{"compound": "gas-phase reaction InHEt2 → InHEt + Et", "method": "ωB97M(2)//PBE0-D3(BJ)", "remark": "not checked against measurements", "reaction enthalpy for bond cleavage at 298 K [kJ mol⁻¹]": 247.7}
{"compound": "the reaction PtCl(CO)* → PtCl* + CO* on Si-terminated PtSi(011) (axes b < a < c)", "method": "r²SCAN+rVV10//rev-vdW-DF2", "remark": "the same calculation in rev-vdW-DF2 missed its lab check", "activation barrier relative to the adsorbed reactant [eV]": 1.48}
{"compound": "4H-carborundum", "space_group": "P6_3mc, #186", "system": "point defect S_Si, lowest-energy structure taken separately for each charge", "method": "DD-r²SCAN", "remark": "the same atoms are lower as another defect; not checked against measurements", "relaxation volume ΔV_rel of the +1 charge state, Fermi energy at the valence band edge [Å^3]": 1.8, "relaxation volume in charge state +1 with the Fermi level at the conduction band minimum [Å^3]": 2.3, "dE_f/dε_∥ ((001) biaxial strain, tension positive, charge state +1, E_F = E_VBM) [meV/%]": -132, "dE_f/dε for uniaxial stress ∥ [100] (ε > 0 in tension, q = +1, E_F = E_VBM, min. over orientations) [meV/%]": -87, "maximum strain derivative of the defect formation energy over orientations, uniaxial tension along [100], charge state +1, Fermi level at the VBM [meV/%]": 16}
{"compound": "amorphous InGaZnO_x (In/Ga/Zn molar ratio 2/1/1)", "system": "In atom (neighbours O at 2.11, 2.17, 2.19, 2.19, 2.22 and 2.23 Å; nearest metal Ga at 3.02 Å; 3.42 Å from the defect) at interstitial H (charge 0; as H on metal; nearest metals Ga at 1.9 Å, Zn at 2.6 Å, Ga at 2.7 Å, Ga at 2.8 Å and In at 2.9 Å)", "method": "LAK on r²SCAN geometries", "remark": "a learned potential made the glass; the isotropic part lacks core polarization; this form is never the stable one in HSE06", "¹¹⁵In Fermi contact hyperfine coupling [MHz]": -48.2, "smallest-magnitude principal value of the ¹¹⁵In hyperfine tensor [MHz]": -46.7, "¹¹⁵In A-tensor principal value (middle by absolute value) [MHz]": -47.6, "strongest principal hyperfine coupling to the indium-115 nucleus [MHz]": -50.1}
{"compound": "aqueous cleavage of the Ge-O bond of GeH2(GeH3)-OH (a cluster model of germanium) by HF with H3O⁺", "system": "3 extra explicit H2O, [preassociated etchant] = 1 M, associative mechanism", "method": "ωB97M-V/C-PCM//B3LYP-D4", "remark": "this method missed its lab check; in ωB97M-V/SMD it lies below a neighboring minimum, so is no barrier from that side", "first transition-state free energy with respect to infinitely separated reactants (germanium–fluorine bond formation and hydrogen transfer, 25 °C) [kJ mol⁻¹]": 7.8}
{"compound": "surface dissociation step SiH3Cl* + * → SiH2Cl* + H* on Co/Si-terminated CoSi2(110)", "method": "harmonic transition-state theory on RPBE//rev-vdW-DF2", "remark": "it probably has a faster way to split; the saddle is mainly another motion than the bond's breaking", "log10 of the reverse rate coefficient in s⁻¹ per surface site at 300 °C, for unit coverages of the reacting species": 5.6, "log10 γ at 300 °C, γ = reaction probability per gas-surface collision": -5.4}
{"compound": "reaction RuOF4(g) + 4/3 BH3(g) → Ru(s) + 4/3 BF3(g) + H2(g) + H2O(g)", "method": "ωB97M-V with measured sublimation enthalpies", "remark": "this method missed its lab check", "ΔH_298K for the reaction [eV]": -12.25}
{"compound": "non-polar Pbcn phase of Hf0.5Zr0.5O2 with 6.25% of the cations replaced by Ce", "system": "epitaxially strained to the (001) plane of the polar phase at -3% biaxial strain, in its own lowest-energy orientation, single Hf15Zr15Ce2O64 SQS", "method": "r²SCAN+rVV10", "effective coordination number of cerium": 5.8, "average length of bonds to Ce [Å]": 2.219, "effective coordination number of hafnium": 5.8, "average length of bonds to Hf [Å]": 2.071, "effective coordination number of zirconium": 5.7, "average length of bonds to Zr [Å]": 2.081}
{"compound": "low quartz (silicon(IV) oxide)", "system": "H_i-Mg_Si, overall spin moment 1 μB when the defect charge is -2, 0 μB when it is -3", "method": "HISS", "remark": "one charge is never the lowest (negative U); the pair isn't bound at some charges; an unsure charge correction; this method missed its lab check", "transition level ε(2−/3−) measured from the VBM [eV]": 7.05, "transition level ε(2−/3−) measured down from the CBM [eV]": 1.92}
{"compound": "Au/Ta(110) (single adatom)", "method": "r²SCAN+rVV10", "remark": "this method missed its lab check on barriers", "minimum activation energy for surface diffusion by hopping [eV]": 0.414}
{"compound": "gaseous InBr3(CO)", "system": "name: tribromo(carbonyl)indium", "method": "CCSD(T)//ωB97X-D3(BJ)", "remark": "not checked against measurements", "ionization energy without geometry relaxation [eV]": 10.63, "adiabatic ionisation energy [eV]": 9.95, "vertical electron affinity [eV]": 0.76, "adiabatic electron affinity (AEA) with the anion as a loose complex of fragments [eV]": 2.21, "vertical electron detachment energy of the weakly bound anionic fragment complex [eV]": 3.38}
{"compound": "hydrogen-covered silicon (001)-2×1 surface containing rebonded SB steps", "system": "reaction SiCl2(g) + H* → SiHCl2* (insertion in a surface bond) at a surface Si atom that is rebonded to a step, lateral cell area of 4.73 nm²", "method": "ωB97M-V//r²SCAN+rVV10", "remark": "not checked against measurements", "binding energy before reaction (negative if bound) [eV]": -0.65, "energy of the product relative to the separated reactants [eV]": -1.87}